Simulation summary

crystal & space group & functional & strongest infrared line [cm-1] & strongest infrared line's intensity [km/mol] & total infrared intensity [km/mol] & highest polar longitudinal frequency [cm-1] \\
\hline
BaS4O13 & C2/c & r²SCAN & 1397 & 1218 & 9929 & 1440 \\
AgO3Ru & R-3c & r²SCAN and HSE06 & 439 & 4539 & 7410 & 673 \\
K2MnF5·H2O & P2_1/m & r²SCAN+U and HSE06 & 3590 & 982 & 3887 & 3613 \\
CuI3NaO9 & P-1 & r²SCAN and HSE06 & 718 & 1225 & 7454 & 848 \\
BaGeO6Te & P-6c2 & r²SCAN & 524 & 2150 & 5378 & 734 \\
MoO6SnSr2 & P2_1/c & r²SCAN+U and HSE06 & 578 & 1441 & 9974 & 754 \\
1T-tin diselenide & P-3m1 & r²SCAN+rVV10 and r²SCAN & 147 & 734 & 787 & 259 \\
YBiO4 & P2/c & r²SCAN & 355 & 843 & 4700 & 644 \\